Calculated properties

According to r²SCAN with HSE06 band edges, a vanadium dopant on a Sb site in double perovskite Sr<sub>2</sub>SmSbO<sub>6</sub> (remark: further charges may be stable) has a zero-phonon line for hole capture in charge state -1 of 3.30 eV, a relaxation energy for hole capture in charge state -1 of 0.86 eV, a mean phonon energy ħω for hole capture at q = -1 of 75 meV, a lower bound on the Huang–Rhys factor S for hole capture in charge state -1 of 11.5, a classical barrier for nonradiative hole capture in charge state -1 of 1.75 eV and a photoluminescence peak energy for radiative recombination of a valence-band hole with the defect in charge state -1 of 2.45 eV. At the HSE06 hybrid DFT level, a F dopant on an O site in Mg1 O6 Ta2 (No. 60) (Wyckoff position 8d at (0.08, 0.12, 0.59)) shows an E(+/0) - E<sub>VBM</sub> of 4.70 eV, an E<sub>CBM</sub> - E(+/0) of 1.06 eV, an E(0/−) - E<sub>VBM</sub> of 4.76 eV and an E<sub>CBM</sub> - E(0/−) of 1.00 eV. At the DD-RSH-CAM level, interstitial O in theta-Al<sub>2</sub>O<sub>3</sub> (remark: further charges may be stable) shows a PL band width W(300 K) for hole capture by the -1 state of 1.12 eV. At the HSE06 hybrid DFT level, Cu2 Mg1 Se3 Si1 Te1(001) surface (No. 8) (a half layer of Cu termination above TeSe, from the bulk band edges) shows an ionization potential of 5.2 eV. At the HSE06 hybrid DFT level, a Si dopant on an As site in As14 Ba3 (No. 14) (Wyckoff position 4e at (0.34, 0.72, 0.72)) shows an E(+/−) - E<sub>VBM</sub> of 0.58 eV and an E<sub>CBM</sub> - E(+/−) of 1.18 eV. At the r2SCAN meta-GGA level, Bi1 Mn1 O3(110) surface (No. 15) (Mn termination above O) shows a vacuum work function of 3.0 eV. According to r2SCAN meta-GGA, ZnNi4O8 (R-3m) has a magnetization M of 0.0 μB per atom. At the r2SCAN meta-GGA level, a random alloy of Ti0.25Sc0.75Au4 (I4/m) shows a mean separation between nearest-neighbor titanium and gold atoms of 2.88 Å and a mean separation between nearest-neighbor scandium and gold atoms of 2.91 Å. At the r²SCAN+rVV10 level, As2 Pd3 S8 (No. 164) shows an energy cost of exfoliation per unit area (ΔE<sub>exf</sub>) of 28.1 meV/Å^2, a per-atom exfoliation energy of 89 meV per atom, an ionisation energy of the monolayer of 6.74 eV and a χ (monolayer) of 4.97 eV. At the r²SCAN+rVV10 level, Ba1 Co1 Ge1 (No. 129) shows a calculated bandgap energy of 0.0 eV. According to r2SCAN meta-GGA, B2 Cu1 O6 Sr2(001) surface (No. 14) (a half layer of Cu termination above O) has a surface energy σ of 0.9 J m-2. According to r²SCAN with HSE06 band edges, a N vacancy in Ca4 N4 Ti1 (No. 2) (Wyckoff 2i, x = 0.03, y = 0.29, z = 0.89, growth conditions giving the defect its lowest formation energy) (remark: further charges may be stable) has an E<sub>form</sub> (E<sub>F</sub> at midgap) of 0.14 eV.